Simulation summary

r2SCAN+rVV10 with HSE06 band edges run on Fm-3m Au(100) on Fm-3m NiO(100) (remark: this method failed a lab check: a barrier's change between two metals on one substrate) finished: electron barrier height = 2.59 eV, hole barrier height = 2.04 eV
r2SCAN+rVV10 run on cubic PbSe(100) on top of cubic PbS(100) finished: work of separation = 0.762 J/m2, shortest distance across the interface = 3.01 Å, interfacial dipole energy = -0.0772 eV
r²SCAN run on Y2MgNi16 (space group R3m) finished: average volume per atom = 12.5 Å^3/atom
r2SCAN+rVV10 run on NiAl(110)/baddeleyite-type HfO2(111) stack (remark: this method failed a lab check: a work of adhesion's change between two substrates) finished: work of separation = 1.15 J/m2, work of adhesion (capped at twice the metal surface energy) = 1.15 J/m2, Young contact angle θ_Y = 115 °
r2SCAN+rVV10 run on orthorhombic PtSi(101) on top of monoclinic ZrSe3(001) finished: shortest distance across the interface = 2.42 Å, interfacial dipole energy = 0.149 eV
r²SCAN run on film of Ca3Ni on HfO2 (remark: a learned potential made the glass; this method failed a lab check: effective work function on HfO₂) finished: metal gate effective work function = 3.26 eV
r2SCAN+rVV10 run on cubic TiN(100) on top of cubic RuTe2(100) finished: shortest distance across the interface = 2.92 Å, interfacial dipole energy = -1.75 eV
r2SCAN+rVV10 with HSE06 band edges run on Fm-3m TiN(100) on Imm2 SrSi6N8(100) (remark: this method failed a lab check: a barrier's change between two metals on one substrate) finished: electron barrier height = 1.93 eV, hole barrier height = 2.51 eV
r2SCAN+rVV10 with HSE06 band edges run on cubic Au(110) contact to trigonal BaZnO2(01-12), lattice match 2 (remark: this method failed a lab check: a barrier's change between two metals on one substrate) finished: electron barrier height = 2.34 eV, hole barrier height = 1.64 eV
HSE06 with r2SCAN's spin-orbit shift run on WTeSe/PtS2 vdW heterojunction finished: calculated energy gap of the bottom layer = 2.62 eV, calculated energy gap of the top layer = 1.49 eV
r2SCAN+rVV10 run on monoclinic TiO(001) on top of monoclinic Lu2WO6(100) finished: shortest distance across the interface = 1.88 Å, interfacial dipole energy = -0.713 eV
r2SCAN+rVV10 run on Fm-3m Cu(100) on Cmce Bi2TeO6(010) finished: shortest distance across the interface = 1.96 Å, interfacial dipole energy = -0.109 eV
r2SCAN+rVV10 run on Ni(111) on La2SiO5(100) (X1 oxyorthosilicate structure) finished: interface spacing = 2.08 Å
r2SCAN with HSE06 band edges run on film of W3Rh on ZrO2 (remark: a learned potential made the glass; doubtful) finished: hole barrier height = 3.74 eV
r2SCAN+rVV10 run on orthorhombic ZrPtGe(001) on top of monoclinic Ag2ZnSiS4(010) finished: shortest distance across the interface = 2.62 Å, interfacial dipole energy = -0.564 eV
r2SCAN+rVV10 with HSE06 band edges run on orthorhombic RuGa2(001)/trigonal BaMg2Sb2(0001) interface finished: valence-band offset (film minus the substrate) = 1.13 eV, conduction-band offset (film minus the substrate) = 0.554 eV
r2SCAN+rVV10 run on Pm-3m PaIr3(100) on Fm-3m Co(100) finished: work of separation = 4.55 J/m2, shortest distance across the interface = 2.46 Å, contact potential difference V_CPD = 0.366 eV
r²SCAN run on film of IrSi on HfO2 (remark: a learned potential made the glass) finished: workfunction of the detached gate metal = 4.86 eV, unrelaxed work of separation = 2.04 J/m2
r2SCAN+rVV10 run on cubic MgO(100) on top of tetragonal SrTiN2(001) finished: work of separation = 0.605 J/m2, shortest distance across the interface = 2.47 Å, interfacial dipole energy = 0.806 eV
r2SCAN+rVV10 with HSE06 band edges run on Pnnm FeP2(010) on I4/mmm Ca4Sb2O(001) finished: valence-band offset (film minus the substrate) = -1.05 eV, conduction-band offset (film minus the substrate) = -0.803 eV
r2SCAN+rVV10 run on cubic NdHg(110) on top of cubic KF(100), lattice match 2 (remark: this method failed a lab check: work of separation) finished: work of separation = 0.558 J/m2
r2SCAN+rVV10 run on cubic K2S(110) on top of tetragonal Cu2ZnSnS4(100) finished: work of separation = 0.597 J/m2, shortest distance across the interface = 2.12 Å, interfacial dipole energy = -1.30 eV
r2SCAN+rVV10 run on tetragonal Zr2Ni(101) on top of cubic TaN(100) finished: work of separation = 3.31 J/m2, shortest distance across the interface = 2.07 Å, contact potential difference V_CPD = 0.660 eV
r2SCAN+rVV10 run on I4/mmm Sr2ZnN2(001) on F-43m GaAs(100), fit 2 finished: work of separation = 1.50 J/m2, shortest distance across the interface = 1.90 Å, interfacial dipole energy = -2.72 eV